Simulation summary

[r2SCAN, with a core hole] rhombohedral MgHgTeSe in R3m, no. 160, element: Mg: site-averaged magnesium 2p3/2 XPS binding energy calculated with a core hole = 50.77 eV, span of 2p3/2 XPS binding energies over all magnesium sites = 0.00 eV